| Compound | Symmetry | Method | Atomic volume [Å³ per atom] |
|---|---|---|---|
| Mg4SSe3 | P3m1 | PET-OMat-S (machine-learned potential) | 26 |
| ordered Ge₀.₅Si₀.₅O₂ | P4̄2₁m | DFT-PBEsol | 9 |